Crystal & System & Functional & Remark & Thermodynamic transition level ε(+5/+3) relative to the valence band maximum of amorphous InGaZnO$_4$ [eV] \\
\hline
C on O's site with added F near the interface of amorphous SiO$_2$ on amorphous InGaZnO$_4$ (model 2) & 1.9 Å into the amorphous InGaZnO4 from interface 1 & r2SCAN & one site in one model; one charge is only metastable; includes a wider rearrangement of the stack; an unsure charge correction; its depth differs with its charge; the same calculation in HSE06 missed its lab check & 2.84 \\